| Formula | Space group | Method | Calculated band-gap energy [eV] |
|---|---|---|---|
| monoclinic Y2GaRhW2O12 | P21 | HSE | 2.72 |
| tetragonal Ti2W7N10 | I4/mmm | r²SCAN | 0.00 |